{"compound": "BaCaZnAs2", "space_group": "Cmc21", "system": "(110) surface, 12.5 Å film", "method": "r²SCAN", "electron affinity [eV]": 1.74}
{"compound": "In3AlN3P", "space_group": "Cm", "system": "(010) surface, 10.7 Å film", "method": "LAK", "E_vac − E_VBM [eV]": 4.64}
{"compound": "RuTlF6(11-20) slab", "space_group": "No. 166", "system": "15.5 Å film", "method": "HSE06", "electron affinity [eV]": 6.34}
{"compound": "Fe5B2Si", "space_group": "No. 140", "system": "silver replacing silicon, 1 in 4", "method": "PBEsol", "remark": "doubtful: it relaxed to a cell whose proportions differ from the given one's by over 8%", "substitutional energy [eV]": 4.02}
{"compound": "Zn3CdTa2N6", "space_group": "C2", "method": "PET-OMAD-S (machine-learned potential)", "GH [GPa]": 25.56, "VRH Young's modulus [GPa]": 70.44, "max. Γ phonon freq. (computed cell) [cm⁻¹]": 791.0, "Hill-averaged Poisson ratio": 0.378, "polycrystalline longitudinal sound velocity [km/s]": 3.855, "speed of sound (shear waves, polycrystal) [km/s]": 1.708}
{"compound": "L10 VPt(110) slab", "system": "13.2 Å film", "method": "r²SCAN", "WF [eV]": 4.76}
{"compound": "TaRuRhGe", "system": "(100)-oriented film, about 8 Å thick, with Co for the outermost Rh", "method": "PBEsol", "electronic density of states near the Fermi level (within about 0.2 eV) [states/eV per atom]": 0.583}
{"compound": "W2Si(010) slab", "space_group": "No. 70", "system": "6.3 Å film", "method": "HISS", "computed energy gap [eV]": 0.00}
{"compound": "Ga8AsSb7", "space_group": "No. 3", "system": "neutral antimony-on-gallium antisite defect (site 2 of 4), 32-atom cell, from the pure elements", "method": "LDA", "remark": "doubtful: it includes the strain energy of another functional's geometry", "defect formation enthalpy ΔHf [eV]": 1.73}
{"compound": "Cd6HgS3Te4", "space_group": "No. 160", "system": "neutral tellurium vacancy defect (site 2 of 4), 42-atom cell", "method": "HSE06", "computed largest spacing between adjacent energy levels near the Fermi level [eV]": 0.710, "computed HOMO-LUMO gap [eV]": 0.710}
{"compound": "FePt5Zn4(110) slab", "space_group": "No. 123", "system": "6.0 Å film", "method": "PBEsol", "surface formation energy [J/m2]": 1.96}
{"compound": "InGaAl2P4", "space_group": "No. 82", "system": "germanium replacing aluminum (site 2 of 2), 1 in 10", "method": "SCAN+rVV10", "remark": "doubtful: it includes the strain energy of another functional's geometry", "substitutional energy [eV]": 2.46}
{"compound": "LaAg2Zn", "space_group": "R-3m", "method": "optPBE-vdW", "electronic density of states near the Fermi level (within about 0.2 eV) [states/eV per atom]": 0.729, "⟨vF⟩ [10⁵ m/s]": 4.687}
{"compound": "Ni2SeTe2", "space_group": "P-1", "system": "(001) surface, 19.9 Å film", "method": "HSEsol", "electronic density of states near the Fermi level (within about 0.2 eV) [states/eV per atom]": 0.463}
{"compound": "Ge6Si5C", "space_group": "No. 6", "system": "phosphorus replacing silicon (site 2 of 5), 1 in 10", "method": "r²SCAN", "unit-cell parameter a [angstrom]": 6.603, "unit-cell parameter b [angstrom]": 3.832, "c lattice constant [angstrom]": 9.281, "average distance from the dopant site to its 4 nearest neighbors [angstrom]": 2.376, "relative variation of the volume per atom [%]": -0.438}
{"compound": "HfPt3Se8", "space_group": "P-3m1", "system": "neutral Pt vacancy (site 2 of 2), 36-atom cell, from the pure elements", "method": "r²SCAN+D3(BJ)", "defect formation enthalpy ΔHf [eV]": 3.50}
{"compound": "NaSrTa2O6", "space_group": "No. 65", "system": "neutral oxygen vacancy defect (site 2 of 3), 30-atom cell, from the pure elements", "method": "SevenNet-l3i5 (machine-learned potential)", "defect formation enthalpy ΔHf [eV]": 6.04}
{"compound": "CoCuSn4(101) slab", "space_group": "No. 123", "system": "7.2 Å film", "method": "PET-OMat-S (machine-learned potential)", "surface formation energy [J/m2]": 0.49}
{"compound": "Al4PAs3", "space_group": "No. 38", "system": "germanium replacing phosphorus, 1 in 4", "method": "PBEsol", "computed largest spacing between adjacent energy levels near the Fermi level [eV]": 0.972, "computed HOMO-LUMO gap [eV]": 0.000}
{"compound": "TaCo2", "space_group": "Fd-3m", "system": "W substituting for Ta, 1 in 8", "method": "PBEsol", "unit-cell parameter a [angstrom]": 6.631, "average distance from the dopant site to its 16 nearest neighbors [angstrom]": 2.763, "relative variation of the volume per atom [%]": -0.575}
{"compound": "RhCo2Pt(100) slab", "space_group": "No. 119", "system": "5.5 Å film", "method": "HSE06", "net magnetic moment μ [Bohr magnetons per atom]": 1.51}
{"compound": "BaLaSr2Zn", "space_group": "No. 63", "method": "vdW-DF-cx", "electronic density of states near the Fermi level (within about 0.4 eV) [states/eV per atom]": 1.156}
{"compound": "KNaAu2Se2", "space_group": "No. 38", "system": "neutral sodium interstitial, 24-atom cell, from the pure elements", "method": "HSE06", "remark": "doubtful: it includes the strain energy of another functional's geometry", "defect formation enthalpy ΔHf [eV]": 1.10}
{"compound": "NiRh2S4", "space_group": "I41/amd", "system": "Co substituting for Ni, 1 in 4", "method": "r²SCAN", "electronic density of states near the Fermi level (within about 0.4 eV) [states/eV per atom]": 0.593}